dissociation of adsorbed CCHCH₂CHCCHCH₂CO into adsorbed CCHCH₂CHCCHCHCO and H on Pt(111) | optB88-vdW//rev-vdW-DF2 (remark: not checked against measurements) | ΔE of reaction with adsorbates at infinite separation -0.06 eV
AlN(0001) surface with spectator H adatoms away from the reaction site, reaction C2H5* + H* → C2H6(g) (recombinative desorption) at two neighbouring top atoms (Al-C2H5 and Al-H), H on three top atoms in four, 1.00 nm² cell | r2SCAN+rVV10 (remark: not checked against measurements) | reaction energy ΔE_r to the isolated products 2.77 eV
clean InAs(111)B-(2×2) surface, reaction Ga(C2H5)3(g) → Ga(C2H5)2* + C2H5* (dissociative adsorption) at two atoms of one trimer (bare As and bare As), 1.92 nm² cell | RPBE//r2SCAN+rVV10 (remark: not checked against measurements; other bonds change too) | reaction energy relative to the separated reactants 0.93 eV
breakdown of Al(CH₃)₃ already adsorbed on rhodium (100) into Al(CH₃)₂* and CH₃* | rev-vdW-DF2 (remark: this method puts whole depositions too far uphill) | ΔE of reaction with adsorbates at infinite separation -0.20 eV
dissociation of adsorbed HCOOH into adsorbed COOH and H on CH₂CHCH₂-precovered Ir(111) (2.9 CH₂CHCH₂ per nm²), 1.03 nm² cell | rev-vdW-DF2 (remark: not checked against measurements) | ΔE of reaction with adsorbates at infinite separation -0.77 eV
clean TiN(100), reaction AlMe2* → AlMe* + Me* (further dissociation; following AlMe3 → AlMe2* + Me*; the grafted Al is bonded to one N of the surface), 1.16 nm² cell | rev-vdW-DF2//r2SCAN+rVV10 (remark: not checked against measurements; its electronic state is in doubt) | reaction energy (negative = exothermic) 0.91 eV
surface reaction Al(acac)Cl(ads) → AlCl(ads) + acac(ads) on the Al/Ru termination of RuAl(110), acac: acetylacetonate | r2SCAN+rVV10//rev-vdW-DF2 (remark: this method puts whole depositions too far uphill; the slab's lower magnetic state isn't used) | ΔE of reaction with adsorbates at infinite separation 0.72 eV
reaction Al(N(CH3)2)2(iPr-amd)* → Al(N(CH3)2)(iPr-amd)* + N(CH3)2* on Al/Cu-terminated η2-CuAl(001) (axes b < c < a), iPr-amd: N,N'-diisopropylacetamidinate | rev-vdW-DF2 (remark: this method puts whole depositions too far uphill) | ΔE of reaction with adsorbates at infinite separation -0.09 eV